Computed values

Crystal; Space group; Case; Functional; Remark; Result
corundum (Al₂O₃); -; nearest-neighbor Hᵢ–Oᵢ pair, charge 0, spin 1/2, about C1 symmetry, nucleus: Al with 6 O at 1.82 to 2.04 Å, 2.31 Å from the atom with the most spin; DD-PBE0 on HSE06 geometries; this charge is never the stable one; "aluminum-27 nuclear quadrupole coupling eQV_zz/h 6.62 MHz; spin-up minus spin-down electron count in the atom's Voronoi cell -0.007 electrons"
wurtzite AlN; P6₃mc, No. 186; Al_{N}, charge +1, spin 3/2, about C3v symmetry, nucleus: Al with 4 N at 1.87 to 1.90 Å, 4.91 Å from the atom with the most spin, mean of 6 alike; DD-PBE0 on HSE06 geometries; the sign means little, as η is near 1; aluminum-27 nuclear quadrupole coupling eQV_zz/h -2.61 MHz